transition-state theory on optB88-vdW//r²SCAN+rVV10 (no better than guessing on published processes) predicts that the initial uptake of BCl3 with no inhibitor on Si(100) (bare, buckled dimers, p(2×2)) vs. HfO₂ (amorphous, 6.7 OH nm⁻²) (precursor pressure of 10 Pa) (remark: r2SCAN+rVV10 missed its lab check on sticking probabilities; first steps on ideal surfaces, not a film's selectivity; one patch of a glass that a learned potential made; this approach missed its lab check on selectivity; uptake on HfO2 may be too high; uptake on bare Si may be too high) has a Δlog₁₀(uptake rate) at 400 °C (bare Si minus HfO₂) of -0.2.